compound, case, method, mean separation of the defect's carbon atom from 3 neighbouring nitrogen atoms [Å], total spin magnetic moment [μB]
β-Si3N4, "Hf–C defect pair (Hf_Si–C_Si), q = +1, point group C1", DFT-r2SCAN, 1.372, 1